Computed values

compound	symmetry	system	method	result
KAl5S8	C2/m	-	r2SCAN meta-GGA	per-atom electron population of the occupied K(3p) states 6.0; barycentre of the filled part of the K 3p band referenced to the valence band edge E_v -13.07 eV; per-atom electron population of the occupied Al(3p) states 1.7; per-atom electron population of the occupied S(3p) states 4.8; barycentre of the filled part of the S 3p band referenced to the valence band edge E_v -2.25 eV
InIr₄Te₈	No. 216	193Ir Mössbauer spectrum	r2SCAN+rVV10	Ir Mössbauer shift δ (w.r.t. Ir metal) -0.47 mm/s
Co₂In₂Y₅	No. 2	-	r2SCAN meta-GGA	shortest Co–Co distance 2.23 Å; shortest Y–Co bond length 2.79 Å; shortest In–In distance 3.09 Å
CeNa₃S₆Sn₂	No. 12	-	r2SCAN meta-GGA	net magnetization 0.06 μB/atom